First-principles data

Formula  Space group  System  Method  Remark  Result
tetragonal TaMnNi6  P4/mmm  -  DFT-LDA  -  electronic DOS in a window of about ±0.4 eV centered on the Fermi energy 0.577 states/eV per atom; spin polarization P close to the Fermi level 29.17 %; largest atomic spin magnetic moment 3.330 μB
orthorhombic V7Ru5(010) surface  Cmmm  film 18.9 angstroms in thickness  HISS  -  electronic DOS in a window of about ±0.2 eV centered on the Fermi energy 0.638 states/eV per atom
hexagonal Sc5As3  P6_3/mcm  neutral scandium vacancy (15-fold site), 48-atom cell, Sc-rich growth conditions  HSE06 hybrid DFT  doubtful: it includes the strain energy of another functional's geometry  ΔE_f 2.08 eV
orthorhombic RbKAuAs  Ama2  -  HSE06 hybrid DFT  doubtful  directional harmonic mean hole mass ⟨1/m_h*⟩⁻¹ 1.707 m0
tetragonal RhPt2(001) surface  I4_1/amd  film 11.6 angstroms in thickness  DFT (PBEsol)  -  electronic DOS in a window of about ±0.2 eV centered on the Fermi energy 1.927 states/eV per atom
tetragonal Zn2AlTe4  P-42m  nickel dopant on a zinc site, 1 out of 8  r2SCAN meta-GGA  -  c 5.731 Å; mean dopant–neighbour distance over the 4 closest atoms 2.456 Å; atomic volume change ΔΩ/Ω_0 -0.865 %
tetragonal BaAuIn2Ge  I4mm  magnesium dopant on an indium site, 1 out of 10  r2SCAN meta-GGA  doubtful  substitutional energy -0.17 eV
hexagonal Ba3FeN3  P6_3/m  boron dopant on a nitrogen site, 1 out of 12  PBEsol+DMFT  -  largest local d moment surviving at long times in the paramagnet 1.945 μB; maximum instantaneous local moment of a d shell 2.374 μB
rhombohedral In2Ga4AlAs7  R3m  neutral indium antisite on the aluminum site, 56-atom supercell  HSE06 hybrid DFT  -  calculated largest eigenvalue gap in the neighborhood of the Fermi level 0.682 eV; calculated occupied-unoccupied gap 0.682 eV
tetragonal VMoPt12Pd2  I4/mmm  -  r2SCAN meta-GGA  -  V/N 15.0 Å3/atom
L21 FeCo2Ge  -  molybdenum dopant on an iron site, 1 out of 8  mBEEF  doubtful: it includes the strain energy of another functional's geometry  substitutional energy 1.03 eV
monoclinic Mg2Sb3As  Cm  -  DFT (PBEsol)  -  mixing energy relative to MgSb2 and MgAs2 in the Cmce structure 7.876 meV/atom